First-principles data

[RPBE-D3//r2SCAN+rVV10] AlCl3 on hydroxylated α-Al2O3(0001) (5.1 terminal OH, 5.1 bridging OH per nm²), molecular adsorbate, areal density 0.73 nm⁻² (remark: not checked against measurements; counts from the monomer, though the vapour can be largely dimers; a bond of the surface opens): energy of adsorption, negative when adsorption is favorable = -2.02 eV
[CCSD(T)//ωB97X-D3(BJ)] gas-phase abstraction reaction of H atoms with WF6 to give WF5 and HF (remark: the same calculation in ωB97M-V missed its lab check on activation energies; strong spin-orbit coupling is left out; its basis overbinds saddles with such heavy atoms, so the barrier is probably too low): doublet TS enthalpy relative to isolated reactants (T = 298 K) = 83.5 kJ mol⁻¹
[RPBE//rev-vdW-DF2] CCCC on the (10-11) surface of ruthenium (remark: the same calculation in rev-vdW-DF2 missed its lab check): formation energy relative to CH4(g) and H2(g) = 6.68 eV
[optB88-vdW//rev-vdW-DF2] Al(CH3)2Cl on Al/Sc-terminated Al3Sc(111) (remark: the same calculation in rev-vdW-DF2 missed its lab check on binding energies; some starts fell apart, so it may be short-lived): ΔG_ads (harmonic approximation, 200 °C, 10 Pa) = -0.15 eV, ΔG_ads (harmonic approximation, 300 °C, 10 Pa) = 0.11 eV, ΔG_ads (harmonic approximation, 400 °C, 10 Pa) = 0.37 eV
[r2SCAN on r2SCAN+rVV10 geometries] clean NiAl(110) surface, surface Al atom (bonded to 6 Ni and 3 Al, and to S of the adsorbate; 0.1 Å above the adsorbate-free surface's top heavy atom) beside intact adsorbed COS, coverage = 1.08/nm2 (remark: at best metastable, as a reacted form is lower): Bader atomic charge q(Al) in the electronic ground state = 1.78 e, final-state Bader charge of Al, including the core-hole charge = 0.36 e
[rev-vdW-DF2] CHNH on the (110) surface of tungsten: minimum adsorbate–surface C–W distance = 2.15 Å, minimum adsorbate–surface N–W distance = 2.16 Å, C-H bond length of the adsorbed species = 1.10 Å, C-N bond length of the adsorbed species = 1.43 Å, N-H bond length of the adsorbed species = 1.03 Å
[HSE06] diamond (carbon), lattice vacancy adjacent to an As substitutional, charge +1, spin 1, about D3d symmetry, nucleus: C with 4 C at 1.54 to 1.56 Å, 2.46 Å from the atom with the most spin, mean of 6 alike: A(¹³C) principal value (smallest in magnitude) = 2.40 MHz, intermediate-magnitude principal value of the ¹³C hyperfine tensor = 2.40 MHz, principal ¹³C hyperfine coupling constant of largest magnitude = 6.01 MHz, part of the ¹³C hyperfine constant a_iso due to core-electron spin polarization = -1.25 MHz
[DD-PBE0 on HSE06 geometries] InGaZnO4 (P2/m), Zn on Ga's site, Ga and Zn ordered in rows, charge 0, spin 1/2, about Cs symmetry, nucleus: In with 6 O at 2.15 to 2.25 Å, 3.15 Å from the atom with the most spin: indium-115 quadrupole coupling constant eQV_zz/h = 193 MHz, Voronoi spin population of the atom = -0.002 electrons
[RPBE//rev-vdW-DF2] C2H2 on the (111) surface of molybdenum (remark: the same calculation in rev-vdW-DF2 missed its lab check): E_ad (negative = bound) = -2.59 eV, formation energy relative to CH4(g) and H2(g) = 1.94 eV
[r2SCAN] 4H-carborundum, Rh-for-C substitution, Wyckoff 2a site, 4-fold coordinated by Si, mean neighbour distance 1.89 Å (remark: this charge state isn't settled): d_NN(Rh–Si) at q = 0 = 2.21 Å, distance of the Rh atom from the lattice site, charge 0 = 0.47 Å, d_NN(Rh–Si) at q = -1 = 2.21 Å, distance of the Rh atom from the lattice site, charge -1 = 0.54 Å
[PBE0-D3(BJ)//ωB97X-D3(BJ)] the gas-phase dissociative electron attachment e⁻ + WSF4 → WF4 + S⁻ (remark: not checked against measurements): E_th (thermochemical, 0 K) = 2.94 eV
[G0W0 from r2SCAN + r2SCAN relaxation energies] ceria (ceric oxide), C interstitial (remark: r2SCAN misplaces the host's 4f levels; a lower state may be missing; the host's gap may be too narrow; the carriers probably lie mostly on the host's atoms; a doubtful quasiparticle; not converged with the cell's size; not checked against measurements): (4+/3+) level relative to the valence band maximum = 2.66 eV
[HSE06+rVV10 on r2SCAN+rVV10 geometries] one Ag adatom on free-standing monolayer 1H-MoS2 with two S vacancies, one per face at the closest possible separation, under 2% biaxial tensile strain, relaxed adsorbed position, 79 atoms per periodic cell of the sheet: top filled electronic level, measured from the vacuum level on the side where the atom sits = -5.69 eV, absolute LUMO level on the vacuum scale, atom side = -4.56 eV
[PBEsol] Ti at the Σ9 (111)/(-1-15)[1-10] asymmetric tilt grain boundary in fcc Cu, one solute atom per 1.00 nm² (remark: the same calculation in r2SCAN missed its lab check): minimum segregation energy over all sites, relative to a substitutional site in bulk Cu (negative if bound) = -0.33 eV
[rev-vdW-DF2//r2SCAN+rVV10] fluorinated m-ZrO2(-111), F areal density 18.0 × 10¹⁴ cm⁻², reaction Zr* + 4 F* + 2 HNMe2(g) → Zr vacancy + ZrF2(NMe2)2(g) + 2 HF(g) at a top Zr atom (originally bonded to already come out onto the surface, 6.4 Å from its site, and has 6 F), rebuilt surface geometry, in-plane cell area 1.33 nm² (remark: r2SCAN+rVV10 missed its lab check on which materials etch; the surface has many rebuilt forms, and lower ones may exist; the surface is metastable, as it has a lower form): energy change of the overall reaction per etched atom = 4.23 eV
[B2GP-PLYP-D3(BJ)//ωB97X-D3(BJ)] gas-phase dissociation InMe2(CH2SiMe3) → InMe2 + CH2SiMe3 (remark: not checked against measurements): dissociation energy at 0 K = 2.78 eV
[PW6B95-D3(BJ)//ωB97X-D3(BJ)] gas-phase ligand exchange between Si(CH3)3(N(CH3)2) and SiH2Cl2 to give SiCl(CH3)2(N(CH3)2) and SiH2ClCH3 (remark: not checked against measurements): enthalpy change of the reaction at 298 K = -35.7 kJ mol⁻¹
[ωB97M-V//ωB97X-D3(BJ)] the gas-phase dissociative electron attachment e⁻ + GaF3(py) → GaF2(py)⁻ (as loosely held pieces) + F, py: pyridine (remark: not checked against measurements): E_th (thermochemical, 0 K) = 3.32 eV
[r2SCAN] amorphous oxide of In and Zn in the atomic ratio 1:2, O atom (bonded to 2 In and 2 Zn; 2.41 Å from the defect) at interstitial H (charge -1; as H on metal; nearest metals Zn at 1.7 Å, Zn at 1.7 Å, Zn at 1.8 Å, Zn at 2.8 Å and In at 3.2 Å) (remark: such values missed their lab check; a learned potential made the glass; it may ionize in a larger cell; usually not the lowest form at this charge): C_Q (e²qQ/h) of ¹⁷O = 2.47 MHz, EFG asymmetry parameter η = 0.63
[HSE06] N_O in amorphous In-Ga oxide (In:Ga = 1:2), Ga–O bond distances of 1.87, 1.88 and 2.04 Å at this oxygen site before the defect is introduced (remark: a learned potential made the glass; not checked against measurements, and a related check on crystals missed; one site in one model): (+/−) level relative to the valence band maximum = 2.12 eV
[r2SCAN+rVV10 on rescaled r2SCAN geometries] NiSi (Pnma), Cl trapped at a vacancy of Si, Cl next to 6 Ni (remark: not checked against measurements; the small cell strains the interstitial, raising its energy): binding energy of interstitial chlorine to the vacancy excluding ZPE (positive for attraction) = 4.07 eV, trapping energy of interstitial chlorine at the vacancy (positive if trapping is favourable, including r2SCAN zero-point energy) = 4.06 eV
[r2SCAN] c-Ge (Fd-3m) at a substitutional In doping level of 3.4×10²⁰ cm⁻³ (atomic fraction 0.781%), non-SOC calculation, ordered array of neutral impurities, host at its undoped r2SCAN lattice constants, conduction band edge defined at L (remark: not checked against measurements): energy shift on doping of the lowest component of the split conduction band minimum = 0.015 eV, unfolding weight of the lowest-energy CBM sublevel = 74 %, doping-induced shift of the second-lowest level of the split conduction band edge = 0.086 eV, fraction of conduction-band-edge spectral weight in the second lowest of the split levels = 19 %
[r2SCAN+rVV10] amorphous BN with sp² bonding, reaction B-N + HF → B-F + H-N of one molecule with one B-N bond, before the molecule arrives at one representative 1.44 Å B–N bond, attacked B coordinated by 3 N, leaving N by 3 B at 104° and 120° to that bond (remark: the glass is a bond-switching model): Bader charge on B at the site of attack = 2.25 e, atoms-in-molecules (AIM) net charge of the leaving nitrogen = -2.25 e
[transition-state theory on r2SCAN+rVV10] Si0.5Ge0.5(001) 2×1 surface with spectator H adatoms away from the reaction site, its in-plane lattice fixed to that of Si (−2.0% strain), reaction Ge2H6(g) → GeH3* + GeH3* (dissociative adsorption) at the two atoms of one dimer (bare Ge and bare Ge), periodic surface cell, 2.36 nm² (remark: this method missed its lab check on barriers; one random arrangement of the alloy): base-10 logarithm of the per-site rate (s⁻¹, per free site) of barrier crossing from the gas at 1 Torr and 400 °C = -2.2, base-10 logarithm of the per-site rate (s⁻¹, per free site) of barrier crossing from the gas at 1 Torr and 600 °C = -1.3, base-10 logarithm of the per-site rate (s⁻¹, per free site) of barrier crossing from the gas at 1 Torr and 800 °C = -0.7, base-10 logarithm of the per-site rate (s⁻¹, per free site) of barrier crossing from the gas at 1 Torr and 1000 °C = -0.3, log10 k (s⁻¹) for barrier crossing from the adsorbed state, 400 °C = 5.4, log10 k (s⁻¹) for barrier crossing from the adsorbed state, 600 °C = 7.0
[r2SCAN] tantalum(III) nitride (P-6m2), brittle cleavage parallel to the (10-10) crystallographic plane, WC prototype (remark: this method missed its lab check; leaves out plastic flow and lattice trapping): Griffith K_Ic for the least tough crack-front direction = 1.60 MPa m^0.5, maximum Griffith mode-I fracture toughness over crack-front directions = 1.65 MPa m^0.5
[r2SCAN] O at an interstitial site in amorphous In-Ga oxide (In:Ga = 1:1 at. ratio), charge -2, as an oxide ion, with O bonded to Ga at 1.91 Å, Ga at 2.00 Å, In at 2.26 Å, In at 2.38 Å (remark: a learned potential made the glass): highest local vibrational mode frequency of the defect (harmonic, frozen host) = 571 cm⁻¹, Bader partial charge on that oxygen = -1.32 e
[one-shot HSE06 on r2SCAN+rVV10 orbitals and geometries] a free-standing (011) film of 12 cation layers cut from polar orthorhombic (Pca21) ZrO2, polar axis c, with 1 × (OH⁻ added on the positive face and H⁺ added on the negative face) per 38 Å² cell (remark: this method missed its lab check; sensitive to the arrangement of H; the k-mesh can miss a band edge): ionisation energy I from bulk E_v at the surface with positive bound charge = 8.04 eV, bulk-referenced ionization potential of the negatively polarized surface = 6.79 eV
[DD-RSH-CAM] tungstenite (tungsten(IV) sulfide) (P63/mmc), Cr-for-W substitution (remark: less sure for a partly filled d or f shell; this method missed its lab check): (0/−) level relative to the valence band maximum = 0.82 eV, (0/−) level's depth below the conduction band minimum = 0.80 eV
[ωB97M-V//ωB97X-D3(BJ)] the gas-phase dissociative ionization e⁻ + CdS → Cd + S⁺ + 2 e⁻ (remark: not checked against measurements): E_th (thermochemical, 0 K) = 11.44 eV
[r2SCAN+rVV10] HCl/β-Si3N4(10-10) (3.0 molecules nm⁻² adsorbed on the clean surface), 1.32 nm^2 surface supercell (remark: a rebuilt layer, which a real surface needn't reach): mean net atomic charge (Bader) before modification, surface N that gains 1 added H neighbors = -2.28 e, avg. Bader partial charge, surface N carrying 1 added H, after modification = -2.03 e, mean interatomic distance, prior to modification, along the N–Si back bonds that stay intact, for surface N binding 1 added H = 1.614 Å, mean bond distance from surface N carrying 1 added H to its back-bonded Si neighbors, intact bonds, after modification = 1.699 Å
[BEEF-vdW on rescaled rev-vdW-DF2 geometries] single Ti-for-Si substitution in the terminating Si plane of IrSi(011), lattice parameters b < a < c (remark: the same calculation in rev-vdW-DF2 missed its lab check on pure metals): substitution energy of Ti for Si relative to bulk Ti and bulk Si = 0.25 eV
[CCSD(T)//ωB97X-D3(BJ)] appearance of H⁺ from gaseous SbH2 under electron impact (co-products: SbH + 2 e⁻) (remark: not checked against measurements): E_th (thermochemical, 0 K) = 16.17 eV